First-principles data

Calculations on the Σ61 (954)[-111] symmetric tilt grain boundary in fcc Rh with r2SCAN yield a closest Rh-Rh approach of 2.49 Å.